Calculations on gaseous Rh(acac)(CO)⁺ (doublet, cation of: (acetylacetonato)(carbonyl)rhodium) with ωB97X-D3(BJ) yield a q_Hirshfeld(Rh) of 0.68 e, a Hirshfeld charge on the 2,4-pentanedionato ligand of 0.14 e, a Hirshfeld partial charge on the carbonyl (CO) ligand of 0.18 e, a Hirshfeld spin population on the Rh atom of 0.97, a Hirshfeld spin population on the acetylacetonato ligand of 0.02 and a Hirshfeld spin on the bound CO of 0.00.